Calculations on CuVSb [P4/nmm] with r2SCAN yield a log-log slope of magnetic moment versus volume of 2.81 and a bulk modulus under hydrostatic loading of 95.5 GPa.
With r2SCAN, we obtain for InBaLi [I4/mmm] an interband part of Im ε(ω) at a photon energy of 0.5 eV of 16, an interband part of Im ε(ω) at a photon energy of 0.75 eV of 9.7, an interband part of Im ε(ω) at a photon energy of 1 eV of 18, an interband part of Im ε(ω) at a photon energy of 1.25 eV of 31, an interband part of Im ε(ω) at a photon energy of 1.5 eV of 18 and an interband part of Im ε(ω) at a photon energy of 2 eV of 20.
With r2SCAN+rVV10 shifted to the HSE06 gap, we obtain for RhInCl6 [C2] a refractive index approximately perpendicular to (001) at a wavelength of 589 nm of 2.01, a refractive index for 589 nm light polarised at an angle of 4° to the a-axis of 2.09 and a n (E ∥ b, λ = 589 nm) of 2.09.
With r2SCAN, we obtain for Ho3PmLi4Se8 [R-3m] an in-plane electron effective mass m*_ab of 0.45 mₑ and an electron effective mass along [001] of 0.60 mₑ.